With DFT (PBE), we obtain for dhcp Co a density of electronic states g(E) within roughly 0.2 eV on either side of the Fermi level of 0.881 states/eV per atom, an average v_F of 3.347 10⁵ m/s, a spin polarization around the Fermi energy of -63.77 % and a maximum spin magnetic moment on a single atom of 1.665 μB. In the lab, Co (phase not stated) shows an ordered moment of 1.71 μB (for Co, net of 3d and 4s parts, neutron diffraction). With DFT (r2SCAN), we obtain for FeS (No. 129) a density of electronic states g(E) within roughly 0.2 eV on either side of the Fermi level of 0.482 states/eV per atom and an average v_F of 3.374 10⁵ m/s. Calculations on a (010)-oriented ZrTa2C3 surface (No. 71) (t_film = 4.6 Å) with DFT (PBE) yield a density of electronic states g(E) within roughly 0.2 eV on either side of the Fermi level of 0.385 states/eV per atom. With DFT (PBEsol), we obtain for the (100) surface of ZrTiN (Pmn21) (7.8 Å film) a density of electronic states g(E) within roughly 0.2 eV on either side of the Fermi level of 0.819 states/eV per atom. Calculations on a (111)-oriented Fe surface (No. 225) (t_film = 3.9 Å) with DFT (PBE) (remark: doubtful) yield a density of electronic states g(E) within roughly 0.2 eV on either side of the Fermi level of 2.090 states/eV per atom. Calculations on PtAu (R-3m) with DFT (r2SCAN) yield a density of electronic states g(E) within roughly 0.2 eV on either side of the Fermi level of 0.537 states/eV per atom and an average v_F of 6.931 10⁵ m/s. With DFT (PBEsol), we obtain for a two-dimensional structure of 1T-TiSe2 (2 monolayers) a density of electronic states g(E) within roughly 0.2 eV on either side of the Fermi level of 0.291 states/eV per atom. With AM05, we obtain for a (111)-oriented film of CuNi3 (~8 Å thick, outermost Cu replaced by Pt) a density of electronic states g(E) within roughly 0.2 eV on either side of the Fermi level of 1.625 states/eV per atom, a spin polarization around the Fermi energy of -72.46 % and a maximum spin magnetic moment on a single atom of 0.624 μB. Calculations on a (11-20)-oriented LaCuGe surface (No. 194) (t_film = 6.4 Å) with DFT (PBE) yield a density of electronic states g(E) within roughly 0.2 eV on either side of the Fermi level of 0.843 states/eV per atom. With DFT (PBEsol), we obtain for Mn2BiAs (P-6m2) a density of electronic states g(E) within roughly 0.2 eV on either side of the Fermi level of 0.537 states/eV per atom, an average v_F of 4.094 10⁵ m/s, a spin polarization around the Fermi energy of 7.42 % and a maximum spin magnetic moment on a single atom of 2.898 μB. Calculations on a (100)-oriented RuPb2 surface (No. 136) (t_film = 16.8 Å) with r²SCAN+SOC (remark: doubtful) yield a density of electronic states g(E) within roughly 0.2 eV on either side of the Fermi level of 0.348 states/eV per atom. Calculations on a (111)-oriented α-Al surface (t_film = 6.9 Å) with rSCAN (remark: doubtful) yield a density of electronic states g(E) within roughly 0.2 eV on either side of the Fermi level of 0.330 states/eV per atom. Calculations on Sr (No. 229) with DFT (PBEsol) yield a density of electronic states g(E) within roughly 0.2 eV on either side of the Fermi level of 1.133 states/eV per atom and an average v_F of 2.944 10⁵ m/s. Calculations on a (110)-oriented Fe2PtNi surface (No. 47) (t_film = 6.3 Å) with DFT (LDA) yield a density of electronic states g(E) within roughly 0.2 eV on either side of the Fermi level of 0.974 states/eV per atom, a spin polarization around the Fermi energy of -56.85 % and a maximum spin magnetic moment on a single atom of 2.755 μB. With DFT (PBE), we obtain for a (10-10)-oriented Ti2CN surface (No. 164) (t_film = 5.2 Å) a density of electronic states g(E) within roughly 0.2 eV on either side of the Fermi level of 0.769 states/eV per atom. Calculations on a sheet of NbWTe4 (Cm) (1 layer) with PBE+D3(BJ) yield a density of electronic states g(E) within roughly 0.2 eV on either side of the Fermi level of 0.658 states/eV per atom.